First-principles data

[rev-vdW-DF2] decomposition of SiH2I2* to SiHI2* + H* over silicon-terminated TaSi2(10-12) with preadsorbed tantalum (17.7 atoms/nm²), periodic surface cell of 1.53 square nanometres (remark: this method missed its lab check on clean surfaces' barriers; the layer has a lower arrangement that the search missed; the surface itself rearranges; only an estimate, as no saddle converged; a reactant or product has no intact minimum): energy of the transition state relative to the gas-phase reactant = -0.83 eV
[r2SCAN ΔSCF on r2SCAN+rVV10 geometries] clean (111) facet of bixbyite-structured In2O3, O atom (bonded to C, and to 2 In of the surface) of intact adsorbed HCOOH, coverage = 0.56/nm2 (remark: at best metastable, as a reacted form is lower; a bond of the surface opens): core-level O 1s binding energy (from the vacuum level of the adsorbate-free surface, calibrated to one measured line) = 535.82 eV, core-level O 1s binding-energy shift (relative to the substrate's own line) = 0.88 eV, initial-state part of the O 1s shift (relative to the substrate's own line) = 0.08 eV, final-state (screening) part of the O 1s shift (relative to the substrate's own line) = 0.80 eV
[r2SCAN+rVV10] hydroxylated α-Al2O3(0001) with 15.3 bridging OH per nm², reaction O-H* + O-Y(OH)2* → (O)2Y(OH)* + H2O (condensation; following O-H* + YCp3 → O-Y(C5H5)2* + CpH and then O-Y(C5H5)2* + H2O → O-Y(C5H5)(OH)* + CpH and then O-Y(C5H5)(OH)* + H2O → O-Y(OH)2* + CpH; the grafted Y is bonded to one O and two OH of the surface), computational cell spanning 1.37 nm^2 (remark: charges from the smooth valence density): Bader charge of the reacting H atom at the transition state = 0.64 e, Bader charge of the reacting Y atom at the transition state = 2.25 e
[DD-PBE0 on r2SCAN+rVV10 geometries] rutile-based superlattice of TiO2 and GeO2 layered parallel to the (101) plane, fully relaxed P21/c cell, repeat of 3 + 1 cation layers (remark: not checked against measurements): calculated band gap = 3.3 eV